Compound; System; Functional; Remark; Result
dehydrogenation of NH3* to NH2* by adsorbed N,N'-dimethylacetamidinate to form the adsorbed amidine on Ru(0001); HMe-amd: N,N'-dimethylacetamidine, Me-amd: N,N'-dimethylacetamidinate; rev-vdW-DF2; -; "N–H distance in the transition state, breaking bond 1.48 angstrom; TS N···H distance (bond formation) 1.16 angstrom; modulus of the imaginary harmonic frequency of the transition structure on a rigid slab 363 1/cm; net QTAIM charge on the adsorbate in the transition state -0.58 e; zero-point energy contribution to the forward activation barrier -0.11 eV"
conversion of N2H4* and O* to NH2NH* and OH* on the mixed Mo–N termination of β-Mo2N(001); -; rev-vdW-DF2; -; "N–H distance in the transition state, breaking bond 1.28 angstrom; TS H···O distance (bond formation) 1.19 angstrom; modulus of the imaginary harmonic frequency of the transition structure on a rigid slab 607 1/cm; net QTAIM charge on the adsorbate in the transition state -0.99 e"
hydrogen transfer from adsorbed Ta(NH2)I2 to the N-terminated ε-TaN(10-11) surface to form adsorbed Ta(NH)I2; -; rev-vdW-DF2; -; "N–H distance in the transition state, breaking bond 1.18 angstrom; modulus of the imaginary harmonic frequency of the transition structure on a rigid slab 261 1/cm; net QTAIM charge on the adsorbate in the transition state -0.25 e; zero-point energy contribution to the forward activation barrier -0.14 eV"
H-transfer step from adsorbed (CH3)3CNH2 to the Mo(111) surface, (CH3)3CNH2* → (CH3)3CNH* + H*; -; rev-vdW-DF2; -; "N–H distance in the transition state, breaking bond 1.38 angstrom; modulus of the imaginary harmonic frequency of the transition structure on a rigid slab 1247 1/cm; net QTAIM charge on the adsorbate in the transition state -0.41 e; zero-point energy contribution to the forward activation barrier -0.21 eV"
reaction Ti(N(CH3)2)(NH)* → Ti(N(CH3)2)N* + H* on N/Ti-terminated TiN(100); -; rev-vdW-DF2; the barrier may be too low, as DFT didn't follow the whole path; "N–H distance in the transition state, breaking bond 1.46 angstrom; modulus of the imaginary harmonic frequency of the transition structure on a rigid slab 1208 1/cm; net QTAIM charge on the adsorbate in the transition state -0.53 e; zero-point energy contribution to the forward activation barrier -0.11 eV"